First-principles data

According to HISS, the point defect V_{Ta}× in TiTa2Nb6 [#12] (36-atom cell) has an electronic density of states near the Fermi level (within about 0.4 eV) of 1.057 states/eV per atom.
At the r2SCAN+rVV10 level, the point defect Pb_{Zn} (site 3 of 3) in wadsleyite-type Zn2SiO4 (1 in 8) shows a calculated maximum gap around the Fermi energy of 2.357 eV and a calculated gap between the highest occupied and lowest unoccupied levels of 2.357 eV. As measured, undoped Zn2SiO4 (willemite, R-3) has a band gap of 5.4 eV.
According to HSE06, V3Te [Pm-3n] has an E_f of -0.3 eV/atom.
At the N12-SX level, a (10-11)-oriented surface of Sr4Te3 [#166] (11.9 Å film) (remark: doubtful: it includes the strain energy of another functional's geometry) shows a γ_surf of 0.8 J/m2.
At the SG4 level, the point defect In_{Cu} in auricupride (AuCu3) (8.33% In) shows an electronic density of states near the Fermi level (within about 0.4 eV) of 0.314 states/eV per atom.
At the PBEsol level, the point defect W_{Bi} in La2BiSbTe2 [#115] (1 in 4) (remark: doubtful: the moment doesn't fit the electron count, so bands are partly filled on this k-mesh) shows a total magnetic moment per cell of 2.633 μB and a maximum site-projected spin moment of 1.834 μB.
At the PBEsol level, a neutral Ca vacancy in Ca2PdH4 [I4/mmm] (35-atom cell, from the pure elements) shows a formation enthalpy of 5.9 eV.
According to BEEF-vdW, a (010)-oriented surface of Nb11Mo [#65] (6.9 Å film) has an electron work function of 4.8 eV.